bcc molybdenum was studied in DFT-PBEsol, where its calculated energy band gap equals 0.00 eV. As measured, Mo (Im-3m) has a band gap of 0 eV (a metal, no gap).
Ti₄CN₃(112̄0) surface [R3̄m] (6.0 Å thick layer) was studied in DFT-PBE, where its calculated energy band gap equals 0.00 eV.
YAlO3 [R-3c] was studied in DFT-PBEsol, where its calculated energy band gap equals 5.01 eV.
Within DFT-PBE, a film, in (001) orientation, of Ni₂Cu₃ (parent-cubic {110} orientation, with a thickness of about 13 Å) is found to have a calculated energy band gap of 0.00 eV.